Calculated properties

With HSE06 hybrid DFT, we obtain for a (100) slab of Bi2CuY in P4/nmm, #129 (slab thickness = 9.0 Å) a WF of 3.9 eV.